DFT results

HSE run on cinnabar-type mercuric selenide, (10-12) surface, Se termination above Hg, from the bulk band edges finished: ionization potential = 5.9 eV [measured: HgSe (F-43m): ionisation energy 5.8 eV (photoelectric threshold)]
r²SCAN+rVV10 run on PaOBr2 (R3m, no. 160) finished: exfoliation energy = 15.3 meV/Å², exfoliation energy = 49 meV/atom, layer work function = 4.83 eV, layer net moment = 1 μB per formula unit